Simulation summary

cubic InHgF3 (Pm-3m, No. 221) / vdW-DF-cx / lowest zone-center optical phonon frequency (negative if imaginary): -105.9 1/cm
tetragonal CaPd2Zn2 (I4/mmm, No. 139) / DFT (PBEsol) / lowest zone-center optical phonon frequency (negative if imaginary): 75.94 1/cm
tetragonal ZnSc4Zr (P4/mmm, No. 123) / DFT (PBEsol) / lowest zone-center optical phonon frequency (negative if imaginary): 70.89 1/cm / basal-plane resistivity due to electron-phonon scattering at 300 K: 69.30 micro-ohm cm / phonon contribution to the c-axis resistivity at 300 K: 86.60 micro-ohm cm / e-ph coupling constant: 0.458 / 300 K electron mean free path: 2.353 nm
monoclinic Ca2O2Cl3 (C2/m, No. 12), uniaxial strain ε = -2% along [100] / DFT (PBEsol) / lowest zone-center optical phonon frequency (negative if imaginary): 88.94 1/cm
LaLu2In3 (P4/mmm) / HSE06 hybrid DFT / lowest zone-center optical phonon frequency (negative if imaginary): 59.34 1/cm
tetragonal Sc2RuIr (P4/mmm, No. 123) / SevenNet-0 (machine-learned potential) / lowest zone-center optical phonon frequency (negative if imaginary): 64.44 1/cm
triclinic CsGeSe3 (P-1, No. 2) / r2SCAN meta-GGA / lowest zone-center optical phonon frequency (negative if imaginary): 36.24 1/cm / ⟨ε∞⟩: 5.339 / polarization-averaged long-wavelength refractive index: 2.311
rhombohedral ordered Mg0.2Cd0.4Hg0.4S (R3m, No. 160) / r2SCAN meta-GGA / lowest zone-center optical phonon frequency (negative if imaginary): 19.41 1/cm